Computed values

Cd2ZnS3 (space group Imm2, no. 44) (external pressure of 3 GPa) was studied in r2SCAN+D4, where its calculated minimum direct band gap equals 1.904 eV.